Calculated properties

According to PET-OMat-S (machine-learned potential), Y3AsS2 [P-3m1, trigonal] has a C44 of 68.36 GPa, a ν_H of 0.273, an isotropic aggregate V_P of 5.386 km s⁻¹, a polycrystalline transverse sound velocity of 3.008 km s⁻¹ and a Debye characteristic temperature from elastic data of 354.2 K.

According to MACE-MPA-0 (machine-learned potential), Hf4AsC2S [P-6m2, hexagonal] has a C44 of 113.1 GPa, a ν_H of 0.254, an isotropic aggregate V_P of 5.188 km s⁻¹, a polycrystalline transverse sound velocity of 2.981 km s⁻¹ and a Debye characteristic temperature from elastic data of 396.4 K.

According to PET-OMat-S (machine-learned potential), Sc3YAl8 [P3m1] has a C44 of 62.91 GPa, a ν_H of 0.192, an isotropic aggregate V_P of 7.249 km s⁻¹, a polycrystalline transverse sound velocity of 4.476 km s⁻¹ and a Debye characteristic temperature from elastic data of 553.2 K.

According to MACE-MPA-0 (machine-learned potential), LaLuCu2O2Te2 [P4mm, tetragonal] has a C44 of 3.59 GPa and a ν_H of 0.395.

According to PET-OMat-S (machine-learned potential), SnGeN2 [P63/mmc] has a C44 of 110.8 GPa, a ν_H of 0.175, an isotropic aggregate V_P of 6.431 km s⁻¹, a polycrystalline transverse sound velocity of 4.035 km s⁻¹ and a Debye characteristic temperature from elastic data of 547.3 K.

According to PET-MAD-S 1.6+D3(BJ) (machine-learned potential), AsTeCl [P63mc, hexagonal] has a C44 of 17.58 GPa and a ν_H of 0.235.

At the PET-OMat-S (machine-learned potential) level, Ba3WO6 [R-3, rhombohedral] shows a C44 of 20.85 GPa, a frequency of the highest optical mode at Γ in the computed cell of 723.8 1/cm, a ν_H of 0.356, an isotropic aggregate V_P of 4.386 km s⁻¹, a polycrystalline transverse sound velocity of 2.074 km s⁻¹ and a Debye characteristic temperature from elastic data of 259.1 K.

According to GGA-PBEsol, MgNbNi2 [P4/mmm, tetragonal] has a C44 of 95.28 GPa, a ν_H of 0.305, an isotropic aggregate V_P of 5.452 km s⁻¹, a polycrystalline transverse sound velocity of 2.888 km s⁻¹ and a Debye characteristic temperature from elastic data of 401.6 K.

At the GGA-PBEsol level, InZnF3 [Pm-3m] shows a C44 of 27.99 GPa, a ν_H of 0.348, an isotropic aggregate V_P of 4.644 km s⁻¹, a polycrystalline transverse sound velocity of 2.242 km s⁻¹ and a Debye characteristic temperature from elastic data of 312.5 K.

According to MACE-MPA-0+D3(BJ) (machine-learned potential), GaNbO4 [I-4] has a C44 of 1.19 GPa, a ν_H of 0.291, an isotropic aggregate V_P of 2.568 km s⁻¹, a polycrystalline transverse sound velocity of 1.394 km s⁻¹ and a Debye characteristic temperature from elastic data of 163.9 K.

At the GGA-PBEsol level, ordered In0.875Al0.125Sb [R3m, rhombohedral] shows a C44 of 18.93 GPa, a ν_H of 0.291, an empirically predicted hardness H_V of 3.209 GPa, an isotropic aggregate V_P of 3.613 km s⁻¹, a polycrystalline transverse sound velocity of 1.962 km s⁻¹ and a Debye characteristic temperature from elastic data of 201.3 K.

According to GFN1-xTB (tight binding), Sn8PbSi [I-4, tetragonal] has a C44 of 24.42 GPa, a ν_H of 0.356, an isotropic aggregate V_P of 3.773 km s⁻¹, a polycrystalline transverse sound velocity of 1.784 km s⁻¹ and a Debye characteristic temperature from elastic data of 185.7 K.

According to PET-OMat-S (machine-learned potential), BaMgZn2Ga2 [P-3m1] has a C44 of 11.78 GPa, a ν_H of 0.325, an isotropic aggregate V_P of 3.449 km s⁻¹, a polycrystalline transverse sound velocity of 1.755 km s⁻¹ and a Debye characteristic temperature from elastic data of 206.1 K.

According to PET-MAD-S 1.6 (machine-learned potential), In4GeP2S [I-42m, tetragonal] has a C44 of 31.76 GPa, a ν_H of 0.322, an isotropic aggregate V_P of 4.258 km s⁻¹, a polycrystalline transverse sound velocity of 2.183 km s⁻¹ and a Debye characteristic temperature from elastic data of 243.7 K.

According to MACE-MPA-0 (machine-learned potential), TaW2Ti2 [I4/mmm] has a C44 of 33.00 GPa, a ν_H of 0.329, an isotropic aggregate V_P of 3.771 km s⁻¹, a polycrystalline transverse sound velocity of 1.904 km s⁻¹ and a Debye characteristic temperature from elastic data of 248.2 K.

According to PET-OMat-S (machine-learned potential), SrGa2S4 [I422, tetragonal] has a C44 of 19.00 GPa, a frequency of the highest optical mode at Γ in the computed cell of 379.6 1/cm, a ν_H of 0.255, an isotropic aggregate V_P of 4.251 km s⁻¹, a polycrystalline transverse sound velocity of 2.439 km s⁻¹ and a Debye characteristic temperature from elastic data of 278.4 K.

According to SevenNet-0 (machine-learned potential), Mg4LiAg2 [R-3m, rhombohedral] has a C44 of 10.92 GPa, a ν_H of 0.355, an isotropic aggregate V_P of 3.842 km s⁻¹, a polycrystalline transverse sound velocity of 1.820 km s⁻¹ and a Debye characteristic temperature from elastic data of 222.1 K.

According to SevenNet-l3i5 (machine-learned potential), BaZrSe2 [P63/mmc, hexagonal] has a C44 of 44.57 GPa, a ν_H of 0.267, an isotropic aggregate V_P of 3.986 km s⁻¹, a polycrystalline transverse sound velocity of 2.248 km s⁻¹ and a Debye characteristic temperature from elastic data of 249.2 K.

At the MACE-MPA-0 (machine-learned potential) level, Zr4AsC2S [P-6m2, hexagonal] shows a C44 of 107.8 GPa, a ν_H of 0.251, an isotropic aggregate V_P of 6.622 km s⁻¹, a polycrystalline transverse sound velocity of 3.820 km s⁻¹ and a Debye characteristic temperature from elastic data of 501.2 K.

According to GGA-PBEsol, scheelite-type ScVO4 [I41/a] has a C44 of 44.49 GPa, a ν_H of 0.396, an isotropic aggregate V_P of 7.228 km s⁻¹, a polycrystalline transverse sound velocity of 3.004 km s⁻¹ and a Debye characteristic temperature from elastic data of 464.7 K.

According to MACE-MPA-0 (machine-learned potential), CsGeSb [P3m1, trigonal] has a C44 of 18.78 GPa, a ν_H of 0.287, an isotropic aggregate V_P of 3.247 km s⁻¹, a polycrystalline transverse sound velocity of 1.773 km s⁻¹ and a Debye characteristic temperature from elastic data of 178.4 K.

According to PET-OMat-S (machine-learned potential), Ta2AlB [P63/mmc, hexagonal] has a C44 of 136.7 GPa, a ν_H of 0.234, an isotropic aggregate V_P of 5.338 km s⁻¹, a polycrystalline transverse sound velocity of 3.145 km s⁻¹ and a Debye characteristic temperature from elastic data of 418.2 K.

At the r²SCAN level, Zr2RuRh [Fm-3m, cubic] shows a C44 of 56.33 GPa, a ν_H of 0.390, an isotropic aggregate V_P of 5.140 km s⁻¹, a polycrystalline transverse sound velocity of 2.185 km s⁻¹ and a Debye characteristic temperature from elastic data of 283.4 K.

At the GFN1-xTB (tight binding) level, Ga2AlP2As [I-4m2, tetragonal] shows a C44 of 44.56 GPa, a ν_H of 0.271, an empirically predicted hardness H_V of 5.326 GPa, an isotropic aggregate V_P of 5.480 km s⁻¹, a polycrystalline transverse sound velocity of 3.071 km s⁻¹ and a Debye characteristic temperature from elastic data of 360.8 K.

When BaTiO3 (P4mm) at ambient pressure is measured, the Poisson's ratio is 0.3 (ceramic, poled, 5.55 g/cm3), the longitudinal speed of sound is 5.5 km/s and the transverse speed of sound is 3.03 km/s (293 K, sample density 5.5 g/cm3). At the PET-OMAD-S (machine-learned potential) level, rhombohedral BaTiO3 (pressure: 15 GPa) shows a C44 of 135.2 GPa, a ν_H of 0.255, an isotropic aggregate V_P of 7.949 km s⁻¹, a polycrystalline transverse sound velocity of 4.559 km s⁻¹ and a Debye characteristic temperature from elastic data of 665.2 K.

According to SevenNet-l3i5 (machine-learned potential), NiTaP2 [P63/mmc, hexagonal] has a C44 of 121.1 GPa, a ν_H of 0.303, an isotropic aggregate V_P of 5.825 km s⁻¹, a polycrystalline transverse sound velocity of 3.094 km s⁻¹ and a Debye characteristic temperature from elastic data of 425.8 K.

At the PET-OMAD-S (machine-learned potential) level, Sn3Sb2Se6 [P-31m, trigonal] shows a C44 of 27.34 GPa, a ν_H of 0.313, an isotropic aggregate V_P of 3.376 km s⁻¹, a polycrystalline transverse sound velocity of 1.760 km s⁻¹ and a Debye characteristic temperature from elastic data of 193.6 K.

At the PET-MAD-S 1.6 (machine-learned potential) level, Sc6PtAuIn4 [I4/mmm, tetragonal] shows a C44 of 44.94 GPa, a ν_H of 0.298, an isotropic aggregate V_P of 3.901 km s⁻¹, a polycrystalline transverse sound velocity of 2.094 km s⁻¹ and a Debye characteristic temperature from elastic data of 251.7 K.

At the PET-OMAD-S (machine-learned potential) level, Ir3S8 [R-3, rhombohedral] shows a C44 of 93.55 GPa, a ν_H of 0.196, an isotropic aggregate V_P of 5.290 km s⁻¹, a polycrystalline transverse sound velocity of 3.252 km s⁻¹ and a Debye characteristic temperature from elastic data of 423.0 K.

According to GGA-PBEsol, In4Al3As2Bi5 [R3m, rhombohedral] has a C44 of 16.19 GPa, a ν_H of 0.320, an isotropic aggregate V_P of 3.225 km s⁻¹, a polycrystalline transverse sound velocity of 1.658 km s⁻¹ and a Debye characteristic temperature from elastic data of 173.3 K.

According to MACE-MPA-0 (machine-learned potential), Sr2RuN2 [I4/mmm, tetragonal] has a C44 of 21.18 GPa, a ν_H of 0.281, an isotropic aggregate V_P of 4.468 km s⁻¹, a polycrystalline transverse sound velocity of 2.466 km s⁻¹ and a Debye characteristic temperature from elastic data of 304.3 K.

At the PET-OMAD-S (machine-learned potential) level, RbKCsRhH6 [P3m1, trigonal] shows a C44 of 9.69 GPa, a ν_H of 0.209, an isotropic aggregate V_P of 2.809 km s⁻¹, a polycrystalline transverse sound velocity of 1.703 km s⁻¹ and a Debye characteristic temperature from elastic data of 199.8 K.